Crystal	Space group	Theory	Shear modulus [GPa]	Elastic modulus (E) [GPa]
Ni3RhPt2	P2/m	DFT (r2SCAN)	97	255